Cu2CdGeTe4 (space group I-4), -4.5% biaxial strain in the (001) plane
functional: GGA-PBEsol
volume: 27.1 Å³/atom

C4 Mo1 Ti3 (space group R-3m)
functional: HSE
density of states within about 0.2 eV of the Fermi level: 0.185 states/eV per atom

Co3 Ti2 Y1 (space group P4/mmm)
functional: GGA-PBEsol
formation energy: -0.32 eV/atom

O1 Sc2 Y2 (space group P4/mmm), pressurized to 2 GPa
functional: r²SCAN
density of states within about 0.2 eV of the Fermi level: 1.009 states/eV per atom

Al5 Nb1 W2 (space group P4/mmm)
functional: TPSS
density of states within about 0.2 eV of the Fermi level: 0.722 states/eV per atom

Hf1 Pt2 Se5 Te1 (space group Cm)
functional: r2SCAN+rVV10
remark: doubtful
electron effective mass: 1.08 m_e

Ag3 Al2 Ta1 (space group P6_3/mmc)
functional: EAM (force field)
remark: doubtful: it relaxed to a cell whose proportions differ from the given one's by over 8%
volume: 18.0 Å³/atom

Al2 Co1 Rh1 (space group Fm-3m)
functional: GGA-PBEsol
volume: 12.3 Å³/atom

MnWP2 (space group P63/mmc)
functional: HSE
magnetic moment: 1.25 μB/atom

B2 V1 (space group R-3m), at the lattice parameters of CrB2
functional: GGA-PBEsol
density of states within about 0.2 eV of the Fermi level: 0.166 states/eV per atom

Mg2 Pb2 S1 Se3 (space group P4mm), ε_biax = -1.5% in the (110) plane
functional: SG4
energy relative to the unstrained cell: 5.367 meV/atom
mean in-plane stress, positive in tension: -2.465 GPa

C1 Hf4 N2 (space group P1), P1 ordering, 25% unlike pairs
functional: HSE
calculated band gap: 0.00 eV

Cl10 Ge4 H6 Sn4 (space group P-1)
functional: vdW-DF-C09
remark: doubtful
hole mass (harmonic mean over directions): 3.579 m_e

Nb1 Ta1 Ti1 (space group P3m1)
functional: MACE-MPA-0 (machine-learned potential)
lowest optical phonon at the zone centre (negative if imaginary): 99.84 cm⁻¹

Al1 C6 Si5 Ta12 (space group P-62m)
functional: r²SCAN
density of states within about 0.4 eV of the Fermi level: 0.327 states/eV per atom

O7 P2 Zn2 (space group P2_1/c)
functional: MACE-MPA-0 (machine-learned potential)
formation energy: -2.14 eV/atom
observed: O7 P2 Zn2 (C2/c): formation enthalpy = -600 kcal/mol (single crystal, 298.15 K)

Ge1 In2 La2 (space group Cmcm)
functional: GGA-PBEsol
formation energy: -0.64 eV/atom

Ag3 Ge1 Mg4 (space group R-3m)
functional: PET-MAD-S 1.6 (machine-learned potential)
lowest optical phonon at the zone centre (negative if imaginary): 57.13 cm⁻¹

Br1 Cl3 Fr3 Rb1 (space group Amm2), at the lattice parameters of Fr3KBrCl3
functional: GGA-PBEsol
onset of strong absorption (10 per μm): 5.269 eV
reflectance at 589 nm: 7.469 %
refractive index at 589 nm: 1.752
extinction coefficient at 589 nm: 0.000
refractive index at 193 nm: 2.067
extinction coefficient at 193 nm: 0.458

Ir2AgCu3Al2 (space group R3m), +2% biaxial strain in the (0001) plane
functional: mBEEF
calculated band gap: 0.00 eV

Cr2 Mo8 Ta1 (space group C2/m), at the lattice parameters of TaW2Mo8
functional: HSE
density of states within about 0.4 eV of the Fermi level: 0.440 states/eV per atom

Mo2 Ta2 W3 (space group R-3m), ε_biax = -1% in the (0001) plane
functional: PET-MAD-S 1.6 (machine-learned potential)
energy relative to the unstrained cell: 3.494 meV/atom
mean in-plane stress, positive in tension: -3.461 GPa

Bi2 Ca1 Li4 (space group R-3m)
functional: PET-MAD-S 1.6 (machine-learned potential)
bulk modulus: 29 GPa

Am1 I2 (space group P2_1/c)
functional: BLYP+U
largest spin moment on one atom: 6.700 μB

Mo2 Ti1 (space group P6_3/mmc)
functional: HSE
lowest optical phonon at the zone centre (negative if imaginary): 101.9 cm⁻¹

Ga3AsTe3 (space group R3m)
functional: HSE
density of states within about 0.2 eV of the Fermi level: 0.180 states/eV per atom

As2 Ba1 Cd1 Cs2 (space group I4mm)
functional: GGA-PBEsol
volume: 36.7 Å³/atom

Ge1 S10 Si1 Tl4 (space group P1), at the lattice parameters of In4SiGeS10
functional: HSE
calculated band gap: 1.90 eV

C6H12N2O4Sn (space group C2/c)
functional: r2SCAN+rVV10
lowest optical phonon at the zone centre (negative if imaginary): 31.41 cm⁻¹

HfTa2Fe3 (space group P4/mmm)
functional: GGA-PBEsol
remark: without LO-TO splitting
highest zone-center phonon: 212 cm-1

Hf2Fe2Ir2InGa (space group P-4m2)
functional: PET-OMat-S (machine-learned potential)
shear modulus (Hill average): 81.92 GPa
Young's modulus (Hill average): 213.0 GPa
elastic constant C11: 292.2 GPa
elastic constant C12: 107.4 GPa
elastic constant C13: 133.3 GPa
elastic constant C33: 263.8 GPa

Bi1 Fe1 Ga2 O6 (space group R3)
functional: r2SCAN+rVV10
remark: not the ground state
magnetic moment: 0.50 μB/atom